Simulation summary

| compound | symmetry | system | functional | m_e* [m0] |
|---|---|---|---|---|
| AlGaTe3 | Imm2, No. 44 | 1 + 1 superlattice | r²SCAN | 0.35 |